Simulation summary

crystal; symmetry; case; method; result
SrAuSi3 (001) surface; I4mm; outermost layer a half layer of Sr, subsurface Si; r2SCAN; work function φ 2.54 eV
La3Bi5O12 (211) surface; I-43m; outermost layer La2Bi2O, subsurface O, from the bulk band edges; HSE06; ionization potential 5.58 eV